Simulation summary

At the ωB97X-D3(BJ) level, the transition state of the gas-phase ligand metathesis of RhCl3 with Al(C2H5)3 yielding Rh(C2H5)Cl2 and Al(C2H5)2Cl (singlet path, step 2 of 2) shows a Mayer bond order of the longer additional Rh-C bond between the two reactants of 0.13 and a Hirshfeld charge of the first reactant fragment of -0.38 e.